Formula & System & Functional & Remark & Result \\
\hline
a-HfO$_{2}$ with a surface OH coverage of 6.7 per nm² & reaction [C5H7O2]* + HfCp2Me2 → Me* + [C5H7O2]Hf(C5H5)2Me* (HfCp2Me2 = bis(cyclopentadienyl)dimethylhafnium) at a full inhibitor layer of acetylacetone (enol) (bound by Hacac + OH* → C5H7O2* + H2O; 3.3 per nm²), less one molecule per cell,, 1.19 nm² of surface per supercell & r2SCAN+rVV10 & not checked against measurements; an unconfirmed saddle; one patch of a glass that a learned potential made & transition-state energy relative to the separated reactants 0.83 eV; energy barrier with respect to the adsorbed state 1.45 eV \\
amorphous Si$_{3}$N$_{4}$ with 4.3×10¹⁴ cm⁻² NH$_{2}$ and 4.3×10¹⁴ cm⁻² NH & reaction N-H* + Ru(tmm)(CO)3 → N-Ru(CO)3(tmm·H)* (Ru(tmm)(CO)3 = tricarbonyl(trimethylenemethane)ruthenium) at a full inhibitor layer of acetylacetone (enol) (bound by Hacac + NH2* → C5H7O2* + NH3; 3.4 per nm²), 1.16 nm² of surface per supercell & optB88-vdW//r2SCAN+rVV10 & not checked against measurements; from a constrained structure, not a true saddle; its edge-sharing tetrahedra may be unusually reactive; one patch of a glass that a learned potential made; the slab has a lower form & transition-state energy relative to the separated reactants 3.36 eV; energy barrier with respect to the adsorbed state 4.00 eV; E$_{TS}$(inhibited) − E$_{TS}$(uninhibited), each at its best site 3.23 eV \\
clean Ru(0001) & reaction [C2H3O2]* + Hf(NEtMe)4 → NEtMe* + [C2H3O2]Hf(NEtMe)3* (Hf(NEtMe)4 = tetrakis(ethylmethylamido)hafnium) at a full inhibitor layer of acetic acid (bound by AcOH → C2H3O2* + ½ H2; 7.6 per nm²), 1.57 nm² of surface per supercell & r2SCAN+rVV10 & not checked against measurements; a surface atom is drawn up, over an unknown barrier; from a constrained structure, not a true saddle & transition-state energy relative to the separated reactants 5.78 eV; energy barrier with respect to the adsorbed state 6.50 eV \\
amorphous SiC:H with a hydrogen content of 42 at.% (simulation cell Si$_{40}$C$_{44}$H$_{60}$) & reaction Si-CH3 + H2 → Si-H + CH4 of one molecule with one Si-CH3 bond, at one 1.89 Å bond picked for a low transition state, with the attacked Si bonded to 3 C and 1 Si, and the leaving C to 3 H and 1 Si at angles of 107°, 107° and 119° to the bond & r2SCAN on r2SCAN+rVV10 geometries & barely checked against measurements; the glass is a bond-switching model; other bonds change too; probably about 0.2 eV too low, to judge by coupled cluster on molecules & E(TS) − E(free molecule) − E(empty glass) 2.73 eV; activation energy relative to the molecule's lowest-energy state next to the bond 2.31 eV \\
amorphous Hf2Si2O5N2 & reaction Hf-O + HF → Hf-F + H-O of one molecule with one Hf-O bond, lowest found in a search over such bonds & PBE0-D3(BJ) on r2SCAN+rVV10 geometries & barely checked against measurements; a learned potential made the glass; probably about 0.2 eV too low, to judge by coupled cluster on molecules; the search is unsure in glasses with a metal; the molecule may have easier ways to react; the attacked bond doesn't fully break & E(TS) − E(free molecule) − E(empty glass) -0.63 eV \\
methylated amorphous SiO$_{2}$ with 2.8 Si-CH$_{3}$/nm² and 1.4 OH/nm² (model of SiOCH) & reaction [C5H15N2Si]* + Ru(tmm)(CO)3 → [C5H15N2Si]Ru(tmm)(CO)2* + CO (Ru(tmm)(CO)3 = tricarbonyl(trimethylenemethane)ruthenium) at a full inhibitor layer of tris(dimethylamino)(methyl)silane (bound by SiMe(NMe2)3 + H* → SiC5H15N2* + C2H7N; 0.7 per nm²), 1.45 nm² of surface per supercell & r2SCAN+rVV10 & not checked against measurements; an unconfirmed saddle; one patch of a glass that a learned potential made; the slab may have a lower form & transition-state energy relative to the separated reactants 1.46 eV; energy barrier with respect to the adsorbed state 2.02 eV \\
bare TiN(100) & reaction [C4H9S]* + MoF6 → F* + [C4H9S]MoF5 at a full inhibitor layer of butanethiol (bound by BuSH → C4H9S* + ½ H2; 5.6 per nm²), less one molecule per cell,, 1.78 nm² cell & r2SCAN+rVV10 & not checked against measurements; from a constrained structure, not a true saddle; the products lie above the transition state; the reference layer relaxed to a lower form; the top may be a constrained point on the way into the layer & transition-state energy relative to the separated reactants -0.99 eV \\
clean Mo(110) & reaction AlEt3 → C6H14Al* + H* (by C-H scission; AlEt3 = triethylaluminium) at a full inhibitor layer of butanethiol (bound by BuSH → C4H9S* + ½ H2; 5.9 per nm²), less one molecule per cell,, 1.54 nm² of surface per supercell & optB88-vdW//r2SCAN+rVV10 & not checked against measurements; an unconfirmed saddle; the inhibitors move aside, over an unknown barrier; the top may be a constrained point on the way into the layer & transition-state energy relative to the separated reactants 1.41 eV; energy barrier with respect to the adsorbed state 2.20 eV; E$_{TS}$(inhibited) − E$_{TS}$(uninhibited), each at its best site 3.14 eV \\
a-Al$_{2}$O$_{3}$ with a surface OH coverage of 7.2 per nm² & reaction O-H* + MoOCl4 → O-MoOCl3* + HCl at a full inhibitor layer of butylphosphonic acid (bound by BuPO3H2 + OH* → PC4H10O3* + H2O; 5.4 per nm²), 1.11 nm² of surface per supercell & optB88-vdW//r2SCAN+rVV10 & not checked against measurements; from a constrained structure, not a true saddle; one patch of a glass that a learned potential made; the reference layer relaxed to a lower form; the slab has a lower form & transition-state energy relative to the separated reactants 8.49 eV; energy barrier with respect to the adsorbed state 9.17 eV; E$_{TS}$(inhibited) − E$_{TS}$(uninhibited), each at its best site 9.69 eV \\
clean W(110) & reaction Hf(NMe2)4 → C8H23HfN4* + H* (by C-H scission; Hf(NMe2)4 = tetrakis(dimethylamido)hafnium) at a full inhibitor layer of butyl(dimethylamino)dimethylsilane (bound by SiMe2(nBu)(NMe2) → SiC8H20N* + ½ H2; 2.0 per nm²), less one molecule per cell,, 1.48 nm² of surface per supercell & optB88-vdW//r2SCAN+rVV10 & not checked against measurements & transition-state energy relative to the separated reactants -0.13 eV; energy barrier with respect to the adsorbed state 0.91 eV; E$_{TS}$(inhibited) − E$_{TS}$(uninhibited), each at its best site 2.80 eV \\
clean Cu(111) & reaction Ru(tmm)(CO)3 → Ru(CO)3* + tmm* (Ru(tmm)(CO)3 = tricarbonyl(trimethylenemethane)ruthenium) at a full inhibitor layer of CF3COOH (bound by CF3COOH → C2O2F3* + ½ H2; 6.1 per nm²), 1.48 nm² of surface per supercell & r2SCAN+rVV10 & not checked against measurements; a surface atom is drawn up, over an unknown barrier; from a constrained structure, not a true saddle & transition-state energy relative to the separated reactants 3.46 eV; energy barrier with respect to the adsorbed state 3.80 eV; E$_{TS}$(inhibited) − E$_{TS}$(uninhibited), each at its best site 4.00 eV \\
a-TiO$_{2}$ with a surface OH coverage of 4.1 per nm² & reaction [C5H5N]H* + Ru(EtCp)2 → [C5H5N]Ru(EtCp)* + EtCpH (Ru(EtCp)2 = bis(ethylcyclopentadienyl)ruthenium) at a full inhibitor layer of pyridine (bound by pyridine + H* → C5H6N*; 1.4 per nm²), 1.46 nm² of surface per supercell & optB88-vdW//r2SCAN+rVV10 & not checked against measurements; one patch of a glass that a learned potential made; the reference layer relaxed to a lower form & transition-state energy relative to the separated reactants 1.38 eV; energy barrier with respect to the adsorbed state 2.58 eV; ΔE$_{r}$ for forming the adsorbed products from the non-interacting reactants -0.24 eV; ΔE, separated reactants → separated products 0.50 eV \\
m-ZrO$_{2}$($\bar{1}$11) hydroxylated with 4.5 bridging OH nm⁻² & reaction O-H* + Ru(EtCp)2 → O-Ru(EtCp)* + EtCpH (Ru(EtCp)2 = bis(ethylcyclopentadienyl)ruthenium) at a full inhibitor layer of butylphosphonic acid (bound by BuPO3H2 + OH* → PC4H10O3* + H2O; 4.5 per nm²), 1.33 nm² of surface per supercell & optB88-vdW//r2SCAN+rVV10 & not checked against measurements; from a constrained structure, not a true saddle; the reference layer relaxed to a lower form & transition-state energy relative to the separated reactants 8.87 eV; energy barrier with respect to the adsorbed state 9.96 eV; E$_{TS}$(inhibited) − E$_{TS}$(uninhibited), each at its best site 8.34 eV \\
amorphous Ta2O5 with 4.7 OH per nm² & reaction HfCp(OMe)3 → Hf(C5H5)(OMe)2* + OMe* (HfCp(OMe)3 = (cyclopentadienyl)trimethoxohafnium), 1.27 nm² cell & HSE06-D3(BJ)//r2SCAN+rVV10 & r2SCAN+rVV10 missed its lab check on barriers; crowded by its periodic images; one patch of a glass that a learned potential made; the saddle may be that of another motion; the slab has a lower form & transition-state energy relative to the separated reactants -1.71 eV \\